Simulation summary

Sc₄PAsBiSb [P2/m] was studied in MACE-MPA-0 (machine-learned potential), where its volume equals 22.7 Å³/atom.
Within HSE12s+SOC, In₃Ti₄ [P6/mmm] is found to have a calculated band gap of 0.00 eV.